First-principles data

harmonic transition-state theory on RPBE//rev-vdW-DF2 predicts that the reaction CH3N(CH2)CH3* + O* → CH3N(CH2)CH2* + OH* on Mo(110) has a 200 °C forward rate constant per site at unit coverages, log10(k/s⁻¹) of -1.7, a 300 °C forward rate constant per site at unit coverages, log10(k/s⁻¹) of 0.8, a 400 °C forward rate constant per site at unit coverages, log10(k/s⁻¹) of 2.5 and a lg(k_rev/s⁻¹) at 300 °C, site-normalised, unit coverages of 7.2. harmonic transition-state theory on optB88-vdW//rev-vdW-DF2 gives the elementary step SiI2OH* + * → SiI2* + OH* on tetragonal MoSi2(112) with Si termination (remark: the same calculation in rev-vdW-DF2 missed its lab check on barriers; the saddle is mainly another motion than the bond's breaking) a log10 kf(200 °C) in s⁻¹ of 11.1, a log10 kf(300 °C) in s⁻¹ of 11.3 and a log10 kf(400 °C) in s⁻¹ of 11.5. harmonic transition-state theory on optB88-vdW//rev-vdW-DF2 predicts that the surface reaction CH3OH(ads) + O(ads) → CH3O(ads) + OH(ads) on Ru(10-11) (remark: the same calculation in rev-vdW-DF2 missed its lab check on barriers) has a 200 °C forward rate constant per site at unit coverages, log10(k/s⁻¹) of 10.3, a 300 °C forward rate constant per site at unit coverages, log10(k/s⁻¹) of 10.6, a 400 °C forward rate constant per site at unit coverages, log10(k/s⁻¹) of 10.8 and a lg(k_rev/s⁻¹) at 300 °C, site-normalised, unit coverages of 8.0. harmonic transition-state theory on RPBE//rev-vdW-DF2 gives NH* dissociation into H* and N* on Rh(111) with 6.0 preadsorbed NH per nm² (in-plane cell area 1.01 nm²) (remark: the layer rearranges into a higher form than its reference, and a lower one may exist) a log10 kf(200 °C) in s⁻¹ of 2.1, a log10 kf(300 °C) in s⁻¹ of 4.1, a log10 kf(400 °C) in s⁻¹ of 5.5 and a lg(k_rev/s⁻¹) at 300 °C, site-normalised, unit coverages of 4.0.